DFT results

compound & case & functional & remark & result \\
\hline
indium gallium oxide (amorphous, 2 In per 1 Ga) & O atom (bonded to 4 In at 2.12 to 2.27 Å), melt-quench model no. 8, without defects & HSE06 on r²SCAN geometries & such values missed their lab check; a learned potential made the glass & quadrupole coupling C_Q of ¹⁷O 3.97 MHz \\
Ir(hfac)(CO)2* → Ir(CF3C(O)CC(CF3)O)(CO)2* + H* on Ir(111) at 5.0 O per nm² precoverage & 1.61 nm² cell, hfac: hexafluoroacetylacetonate & harmonic transition-state theory on rev-vdW-DF2 & this method missed its lab check on clean surfaces' barriers; the barrier may be far too high, as the path may not begin at the reactant's lowest pose; may be too fast, as any rise to the separated fragments isn't counted & log10 of the forward rate constant in s⁻¹ (200 °C) 0.7; log10 of the forward rate constant in s⁻¹ (300 °C) 2.8; log10 of the forward rate constant in s⁻¹ (400 °C) 4.3; log10 of the reaction probability per collision from the gas (300 °C, if the layer doesn't block it) 0.0 \\